First-principles data

compound, space group, theory, remark, result
MnNiSe3, R-3, PET-OMat-S (machine-learned potential), -, C44 33.84 GPa; ν_VRH 0.308; vL (polycrystal) 4.226 km s⁻¹; transverse wave speed cT in a polycrystalline solid 2.225 km s⁻¹; θD^el 281.2 K
KHBr2, I4/mcm, PET-MAD-S 1.6 (machine-learned potential), -, C44 5.94 GPa; ν_VRH 0.256; vL (polycrystal) 2.845 km s⁻¹; transverse wave speed cT in a polycrystalline solid 1.631 km s⁻¹; θD^el 178.2 K
YLi2O6I, R-3, SevenNet-l3i5 (machine-learned potential), -, C44 66.94 GPa; ν_VRH 0.267; vL (polycrystal) 6.510 km s⁻¹; transverse wave speed cT in a polycrystalline solid 3.671 km s⁻¹; θD^el 530.5 K
InNiRh2B, P4/mmm, PET-OMat-S (machine-learned potential), -, C44 53.12 GPa; ν_VRH 0.313; vL (polycrystal) 5.417 km s⁻¹; transverse wave speed cT in a polycrystalline solid 2.827 km s⁻¹; θD^el 395.9 K
Sc4YMg, P4/mmm, PET-OMat-S (machine-learned potential), -, C44 34.96 GPa; ν_VRH 0.307; vL (polycrystal) 4.789 km s⁻¹; transverse wave speed cT in a polycrystalline solid 2.526 km s⁻¹; θD^el 285.2 K
Bi2AuRb2Cs3, R-3m, PET-OMAD-S (machine-learned potential), -, C44 2.85 GPa; ν_VRH 0.309; vL (polycrystal) 1.896 km s⁻¹; transverse wave speed cT in a polycrystalline solid 0.997 km s⁻¹; θD^el 94.64 K
Pd7Pt2, P-62m, PET-OMAD-S (machine-learned potential), -, C44 28.28 GPa; ν_VRH 0.399; vL (polycrystal) 4.367 km s⁻¹; transverse wave speed cT in a polycrystalline solid 1.788 km s⁻¹; θD^el 245.4 K
PdNi4, I4/mmm, MEAM (force field), -, C44 110.3 GPa; ν_VRH 0.311; vL (polycrystal) 5.551 km s⁻¹; transverse wave speed cT in a polycrystalline solid 2.909 km s⁻¹; θD^el 425.4 K
KSrSb, P63/mmc, MACE-MPA-0 (machine-learned potential), -, C44 19.39 GPa; ν_VRH 0.244; vL (polycrystal) 3.290 km s⁻¹; transverse wave speed cT in a polycrystalline solid 1.914 km s⁻¹; θD^el 193.1 K
Sn2NiFeNb2, I-42d, HSE06, -, C44 72.14 GPa; ν_VRH 0.289; vL (polycrystal) 5.737 km s⁻¹; transverse wave speed cT in a polycrystalline solid 3.122 km s⁻¹; θD^el 401.0 K
BeBaPH, P3m1, HSE06, -, C44 53.79 GPa; ν_VRH 0.198; vL (polycrystal) 5.374 km s⁻¹; transverse wave speed cT in a polycrystalline solid 3.296 km s⁻¹; θD^el 420.1 K
Cu2AgCo2, P3m1, MACE-MPA-0 (machine-learned potential), -, C44 28.47 GPa; ν_VRH 0.347
Cu3PtCo3, R3m, EAM (force field), -, C44 46.58 GPa; ν_VRH 0.341; vL (polycrystal) 4.394 km s⁻¹; transverse wave speed cT in a polycrystalline solid 2.157 km s⁻¹; θD^el 315.7 K
AlFeO4, I4_1md, PET-OMat-S (machine-learned potential), not the ground state, C44 82.23 GPa; ν_VRH 0.329; vL (polycrystal) 7.183 km s⁻¹; transverse wave speed cT in a polycrystalline solid 3.630 km s⁻¹; θD^el 567.0 K
CuSrAs, P-6m2, PET-MAD-S 1.6 (machine-learned potential), -, C44 30.78 GPa; ν_VRH 0.225; vL (polycrystal) 4.458 km s⁻¹; transverse wave speed cT in a polycrystalline solid 2.655 km s⁻¹; θD^el 309.9 K
Au3Rb2CsSb2, R-3m, PET-OMat-S (machine-learned potential), -, C44 7.38 GPa; ω_max(Γ) of the simulation cell 179.2 cm-1; ν_VRH 0.330; vL (polycrystal) 1.865 km s⁻¹; transverse wave speed cT in a polycrystalline solid 0.940 km s⁻¹; θD^el 94.56 K
ordered Zn0.25Hg0.75S, P6_3mc, MACE-MPA-0 (machine-learned potential), -, "C44 14.90 GPa; ω_max(Γ) of the simulation cell 280.0 cm-1; energy of mixing ΔE_mix (reference states: ZnS and HgS, both in space group P63mc) 8.873 meV per atom; ν_VRH 0.349; vL (polycrystal) 3.366 km s⁻¹; transverse wave speed cT in a polycrystalline solid 1.620 km s⁻¹"
Cu3CoTi4, I4mm, PET-OMat-S (machine-learned potential), -, C44 79.89 GPa; ν_VRH 0.308; vL (polycrystal) 5.690 km s⁻¹; transverse wave speed cT in a polycrystalline solid 2.996 km s⁻¹; θD^el 413.3 K
MnCoNi2, I4/mmm, PET-OMat-S (machine-learned potential), -, C44 118.3 GPa; ν_VRH 0.277
Zn2RuZr3, P4/mmm, PET-OMAD-S (machine-learned potential), -, C44 58.69 GPa; ν_VRH 0.346; vL (polycrystal) 4.813 km s⁻¹; transverse wave speed cT in a polycrystalline solid 2.338 km s⁻¹; θD^el 301.1 K
Al2B6N5P3, P3m1, PET-OMat-S (machine-learned potential), -, C44 116.4 GPa; ν_VRH 0.229
Ba4SrAu2O8, I4/mmm, SevenNet-l3i5+D3(BJ) (machine-learned potential), -, C44 28.17 GPa; ω_max(Γ) of the simulation cell 507.5 cm-1; ν_VRH 0.324
InK3Br4, I4/mmm, MACE-MPA-0 (machine-learned potential), -, C44 4.42 GPa; ν_VRH 0.309; vL (polycrystal) 2.841 km s⁻¹; transverse wave speed cT in a polycrystalline solid 1.493 km s⁻¹; θD^el 148.0 K
Nb5Te4, I4/m, MACE-MPA-0 (machine-learned potential), -, C44 53.42 GPa; ν_VRH 0.331; vL (polycrystal) 4.169 km s⁻¹; transverse wave speed cT in a polycrystalline solid 2.095 km s⁻¹; θD^el 250.9 K